Computed values

## Pb5S2SnTe4 in Pm, -2.4% biaxial strain in the (100) plane
GGA-PBEsol results
V/N: 29.6 Å³/atom

## BiMgSbSn in R3m
MS2 results
density of states N(E) averaged over approximately EF ± 0.2 eV: 0.237 states/eV per atom
average Fermi velocity: 3.745 10⁵ m/s